Computed values

Q: What does r²SCAN give for the (111) surface of CeFe2H6 (Cmmm)?
A: The work function is 3.7 eV.